Computed values

* Ba<sub>4</sub>PdZn<sub>3</sub> [Pmm2, no. 25], neutral vacant zinc site (Va<sub>Zn</sub>) (site 2 of 3), 32-atom cell, μ<sub>i</sub> = μ<sub>i</sub>(pure element): PBEsol defect formation energy 0.63 eV
* Nb<sub>2</sub>Fe<sub>3</sub>Co [R-3m, no. 166], substitutional platinum impurity at the cobalt site (Pt<sub>Co</sub>), 1 of 4 replaced: PBEsol+DMFT largest lasting moment of a d shell in the paramagnet 0.972 μB, largest instantaneous moment of a d shell 2.061 μB